First-principles data

PW6B95-D3(BJ)//ωB97X-D3(BJ) run on gas-phase silylation WH2Cp2 + SiH4 → WH2(SiH3)Cp + CpH (remark: not checked against measurements; a ground state's spin is unsure; strong spin-orbit coupling is left out) finished: ΔH_r(T = 298 K) = 319.8 kJ mol⁻¹
ωB97M-V//PBE0-D3(BJ) run on gas-phase reaction SiH2Br2 → SiBr2 + H2 (remark: not checked against measurements) finished: ΔH_r(T = 298 K) = 135.8 kJ mol⁻¹
ωB97M-V//PBE0-D3(BJ) run on gas-phase reaction La(OiPr)3 → La(OH)(OiPr)2 + propene (remark: not checked against measurements) finished: 298 K reaction enthalpy = 63.1 kJ mol⁻¹, reaction Gibbs free energy at 298 K and 1 bar = 8 kJ mol⁻¹, reaction Gibbs free energy at 500 K and 1 bar = -31 kJ mol⁻¹, reaction Gibbs free energy at 700 K and 1 bar = -72 kJ mol⁻¹
r²SCAN-D4//PBE0-D3(BJ) run on gas-phase reaction V(vinyl)4 → VH(vinyl)3 + C2H2 (remark: not checked against measurements) finished: 298 K reaction enthalpy = 184.5 kJ mol⁻¹
CCSD(T)//PBE0-D3(BJ) run on gas-phase reaction CH3CH(CH3)OH → CH3CHOH + CH3 (remark: not checked against measurements) finished: ΔH_r(T = 298 K) = 360.8 kJ mol⁻¹
PBE0-D3(BJ)//ωB97X-D3(BJ) run on gas-phase reaction Mo(cyclo[CH2CHCHCHCHCHCH])(CO)2 + SiF(OH)(OSiH3)2 → MoH(cyclo[CH2CHCHCHCHCHCH])(OSiF(OSiH3)2)(CO)2, second reactant: a molecular model of a silanol beside a fluoride; surface modeled: silica (remark: not checked against measurements; a species has a lower, rearranged form) finished: ΔH_r(T = 298 K) = -75.5 kJ mol⁻¹
ωB97M(2)//PBE0-D3(BJ) run on the gas-phase reaction CH3N(CH3)CH2C(CH3)O → CH3C(CH2)O + N(CH3)2 (remark: not checked against measurements) finished: ΔH_r(T = 298 K) = 310.1 kJ mol⁻¹
r²SCAN+rVV10//PBE0-D3(BJ) run on gas-phase reaction Si2H6 → 2 SiH3 (remark: not checked against measurements) finished: ΔH_r(T = 298 K) = 296.8 kJ mol⁻¹
CCSD(T)//ωB97X-D3(BJ) run on ligand-exchange pathway from TiBr₄ + AlI₃ to TiBr₃I + AlBrI₂ in the gas phase (remark: not checked against measurements) finished: ΔH_r(T = 298 K) = -2.0 kJ mol⁻¹
r²SCAN+rVV10//PBE0-D3(BJ) run on the gas-phase reaction IrH(CO)4 → IrH(CO)3 + CO (remark: not checked against measurements) finished: ΔH_r(T = 298 K) = 127.6 kJ mol⁻¹
rev-vdW-DF2//PBE0-D3(BJ) run on gas-phase reaction Ir(acac)3 → Ir(acac)2 + acac, acac: acetylacetonate (remark: not checked against measurements) finished: ΔH_r(T = 298 K) = 309.2 kJ mol⁻¹
ωB97M-V//ωB97X-D3(BJ) run on the gas-phase reaction SiCl(CH3)3 + Si(OH)(NH2)3 → Si(CH3)3(OSi(NH2)3) + HCl, second reactant: a molecular model of a silanol on nitride; surface modeled: silicon nitride (remark: not checked against measurements) finished: ΔH_r(T = 298 K) = -14.2 kJ mol⁻¹, molar Gibbs energy change on reaction at 100 °C and a pressure of 1 bar = -2.9 kJ mol⁻¹, molar Gibbs energy change on reaction at 200 °C and a pressure of 1 bar = 1.1 kJ mol⁻¹, molar Gibbs energy change on reaction at 300 °C and a pressure of 1 bar = 5.1 kJ mol⁻¹, molar Gibbs energy change on reaction at 400 °C and a pressure of 1 bar = 9.2 kJ mol⁻¹
ωB97M(2)//PBE0-D3(BJ) run on gas-phase reaction AlMe2(NMe2) → AlHMe2 + MeN=CH2 (remark: not checked against measurements) finished: 298 K reaction enthalpy = 188.4 kJ mol⁻¹
ωB97M-V//PBE0-D3(BJ) run on gas-phase reaction Ti(MeCp)(OiPr)3 → Ti(MeCp)H(OiPr)2 + Me2CO (remark: not checked against measurements) finished: 298 K reaction enthalpy = 176.4 kJ mol⁻¹, reaction Gibbs free energy at 298 K and 1 bar = 121 kJ mol⁻¹, reaction Gibbs free energy at 500 K and 1 bar = 81 kJ mol⁻¹, reaction Gibbs free energy at 700 K and 1 bar = 42 kJ mol⁻¹
r²SCAN+rVV10//PBE0-D3(BJ) run on the gas-phase reaction Rh(cod)Cp → Rh(cyclo[CH2CH2CHCHCH2CHCHCH])Cp + H, cod: 1,5-cyclooctadiene (remark: not checked against measurements) finished: ΔH_r(T = 298 K) = 350.8 kJ mol⁻¹
CCSD(T)//PBE0-D3(BJ) run on gas-phase reaction Ru(tmm)(CO)3 → Ru(CO)3 + tmm, tmm: trimethylenemethane (remark: not checked against measurements; a species has a lower, rearranged form) finished: ΔH_r(T = 298 K) = 459.6 kJ mol⁻¹
PW6B95-D3(BJ)//ωB97X-D3(BJ) run on gas-phase abstraction Cu(iPr-amd) + Cl → Cu(CH3CH(CH3)NC(CH3)NC(CH3)CH3) + HCl, iPr-amd: N,N'-diisopropylacetamidinate (remark: the same calculation in ωB97M-V missed its lab check on transition metals' reaction enthalpies) finished: ΔH_r(T = 298 K) = -103.0 kJ mol⁻¹
ωB97M(2)//PBE0-D3(BJ) run on gas-phase reaction Cd(OiPr)2 → Cd(OH)(OiPr) + propene (remark: not checked against measurements) finished: 298 K reaction enthalpy = 62.6 kJ mol⁻¹
r²SCAN-D4//ωB97X-D3(BJ) run on gas-phase reaction between Zn(CH₃)₂ and CH₃ yielding Zn(CH₂)(CH₃) and CH₄ by abstraction finished: ΔH_r(T = 298 K) = -18.8 kJ mol⁻¹
ωB97M-V//PBE0-D3(BJ) run on gas-phase reaction BH2(OtBu) → BH2(OH) + Me2C=CH2 (remark: not checked against measurements) finished: 298 K reaction enthalpy = 65.0 kJ mol⁻¹, reaction Gibbs free energy at 298 K and 1 bar = 13 kJ mol⁻¹, reaction Gibbs free energy at 500 K and 1 bar = -22 kJ mol⁻¹, reaction Gibbs free energy at 700 K and 1 bar = -56 kJ mol⁻¹
RPBE//PBE0-D3(BJ) run on gas-phase reaction CH3N(CH3)CH2CHCH2 → HN(CH3)2 + CH2CCH2 (remark: not checked against measurements) finished: ΔH_r(T = 298 K) = 71.5 kJ mol⁻¹
ωB97M-V//PBE0-D3(BJ) run on gas-phase reaction SiH3(NiPr2) + HF → SiH2F(NiPr2) + H2 finished: 298 K reaction enthalpy = -145.6 kJ mol⁻¹, reaction Gibbs free energy at 298 K and 1 bar = -136 kJ mol⁻¹, reaction Gibbs free energy at 500 K and 1 bar = -130 kJ mol⁻¹, reaction Gibbs free energy at 700 K and 1 bar = -124 kJ mol⁻¹
r²SCAN-D4//PBE0-D3(BJ) run on the gas-phase reaction AlH2Br → AlH + HBr (remark: the same calculation in ωB97M-V missed its lab check) finished: ΔH_r(T = 298 K) = 296.2 kJ mol⁻¹
ωB97M-V//PBE0-D3(BJ) run on gas-phase reaction InH2(NH2) → InH + NH3 (remark: not checked against measurements) finished: 298 K reaction enthalpy = 26.2 kJ mol⁻¹, reaction Gibbs free energy at 298 K and 1 bar = -9 kJ mol⁻¹, reaction Gibbs free energy at 500 K and 1 bar = -32 kJ mol⁻¹, reaction Gibbs free energy at 700 K and 1 bar = -55 kJ mol⁻¹